DFT results

According to DFT (r2SCAN), Al3 As3 Be1 S1(120) (space group Pmn2_1) has a surface energy per unit area of 0.58 J/m2.
At the DFT (r2SCAN) level, the (102) surface of HgGa2SiP4 (space group I-42m) shows a surface energy per unit area of 0.81 J/m2.
According to DFT (r2SCAN), the (103) surface of FeNi2 (space group I4/mmm) has a surface energy per unit area of 2.26 J/m2.
At the DFT-PBEsol level, Al1 Pd2(111) (space group Fm-3m) shows a surface energy per unit area of 1.46 J/m2.
According to DFT (r2SCAN), the (11-22) surface of YBi (space group P-6m2) has a surface energy per unit area of 0.69 J/m2.
At the DFT (r2SCAN) level, the (111) surface of Zr6Al2N (space group Fm-3m) shows a surface energy per unit area of 1.71 J/m2.
At the DFT (r2SCAN) level, Ba8 Hf1 O24 Ti7(101) (space group I4mm) shows a surface energy per unit area of 1.30 J/m2.
At the DFT (r2SCAN) level, Cu2 Ge1 Mn1(111) (space group I4/mmm) shows a surface energy per unit area of 1.11 J/m2.
According to r2SCAN+rVV10, P2 Ru3 S1 Ti3(10-10) (space group P-6) has a surface energy per unit area of 2.15 J/m2.
According to DFT (r2SCAN), C15 N1 Si16(110) (space group I-43m) has a surface energy per unit area of 2.91 J/m2.
At the DFT (r2SCAN) level, Ba6 Mg23 Si1(311) (space group Fm-3m) (remark: perhaps lowered by a distortion) shows a surface energy per unit area of 0.63 J/m2.
According to DFT-PBEsol, Cd4 O4 Tl1(112) (space group I4/m) has a surface energy per unit area of 0.49 J/m2.
At the DFT (r2SCAN) level, Hg1 Sr1 Zn4(30-31) (space group P-6m2) shows a surface energy per unit area of 0.80 J/m2.
At the DFT-PBEsol level, Au2 B1 Zr4(311) (space group Fd-3m) shows a surface energy per unit area of 1.95 J/m2.
According to r2SCAN+rVV10, Al2 Li1 Sc1(110) (space group Fm-3m) has a surface energy per unit area of 1.15 J/m2.
At the DFT-PBEsol level, P1 S4 Ti5(10-15) (space group P-6m2) shows a surface energy per unit area of 1.67 J/m2.
At the r2SCAN+rVV10 level, Bi1 Na1 Te2(311) (space group Fd-3m) shows a surface energy per unit area of 0.46 J/m2.
According to DFT (r2SCAN), the (10-11) surface of Ta2NiAl3 (space group R-3m) (no spin) has a surface energy per unit area of 2.33 J/m2.
According to DFT (r2SCAN), C1 Os1 Sb2 Th4(0001) (space group P-3m1) has a surface energy per unit area of 1.10 J/m2.
According to DFT (r2SCAN), the (11-20) surface of CoBe2 (space group P-62m) (no spin) has a surface energy per unit area of 2.61 J/m2.
According to DFT (r2SCAN), B4 Hf1 Mn1(221) (space group Cmmm) has a surface energy per unit area of 2.28 J/m2.
At the DFT (r2SCAN) level, Ca1 Cu1 P3(013) (space group P2_12_12_1) (remark: may be polar) shows a surface energy per unit area of 0.69 J/m2.
At the r2SCAN+rVV10 level, α-NF3(021) shows a surface energy per unit area of 0.11 J/m2.
At the DFT-PBEsol level, the (110) surface of HgZn10Tl (space group I41/amd) shows a surface energy per unit area of 0.71 J/m2.